First-principles data

At the rev-vdW-DF2//r2SCAN+rVV10 level, the reaction Mo(CO)6 → Mo(CO)5* + CO* at a full inhibitor layer of 1,3-dimethylimidazol-2-ylidene (bound by IMe → C5H7N2* + ½ H2; 2.6 per nm²), less one molecule per cell, on Mo (110), bare (1.54 nm² cell) (remark: not checked against measurements) shows an energy change of reaction from isolated reactants to adsorbed products of -4.54 eV.